gas-phase protolysis Co(acac)2 + HN(CH3)2 → Co(N(CH3)2)(acac) + Hacac, Hacac: acetylacetone (enol), acac: acetylacetonate by collision-limit rate theory on ωB97M-V//ωB97X-D3(BJ) (remark: this method missed its lab check on rates; no saddle was found, and the real rate may be far lower) → log10 of an upper bound on the reaction probability per collision (100 °C, high-pressure limit) -20.4, log10 of an upper bound on the reaction probability per collision (200 °C, high-pressure limit) -15.7, log10 of an upper bound on the reaction probability per collision (300 °C, high-pressure limit) -12.7, log10 of an upper bound on the reaction probability per collision (400 °C, high-pressure limit) -10.6
gas-phase protolysis Co(tmeda)Cl2 + H2O2 → Co(tmeda)(OOH)Cl + HCl, tmeda: tetramethylethylenediamine by collision-limit rate theory on ωB97M-V//ωB97X-D3(BJ) (remark: this method missed its lab check on rates; no saddle was found, and the real rate may be far lower) → log10 of an upper bound on the reaction probability per collision (100 °C, high-pressure limit) -10.4, log10 of an upper bound on the reaction probability per collision (200 °C, high-pressure limit) -8.3, log10 of an upper bound on the reaction probability per collision (300 °C, high-pressure limit) -7.0, log10 of an upper bound on the reaction probability per collision (400 °C, high-pressure limit) -6.0
Al(CH₃)₂Cl + GeH₃ → Al(CH₃)₂ + GeH₃Cl (abstraction, gas phase) by collision-limit rate theory on ωB97M-V//ωB97X-D3(BJ) (remark: no saddle was found, and the real rate may be far lower) → log10 of an upper bound on the reaction probability per collision (100 °C, high-pressure limit) -16.4, log10 of an upper bound on the reaction probability per collision (200 °C, high-pressure limit) -12.9, log10 of an upper bound on the reaction probability per collision (300 °C, high-pressure limit) -10.7, log10 of an upper bound on the reaction probability per collision (400 °C, high-pressure limit) -9.1
the gas-phase ligand exchange Ti(CH3)F3 + Al(CH3)3 → Ti(CH3)2F2 + Al(CH3)2F by collision-limit rate theory on ωB97M-V//ωB97X-D3(BJ) (remark: not checked against measurements; no saddle was found, and the real rate may be far lower) → log10 of an upper bound on the reaction probability per collision (100 °C, high-pressure limit) -0.2, log10 of an upper bound on the reaction probability per collision (200 °C, high-pressure limit) -0.2, log10 of an upper bound on the reaction probability per collision (300 °C, high-pressure limit) -0.1, log10 of an upper bound on the reaction probability per collision (400 °C, high-pressure limit) -0.1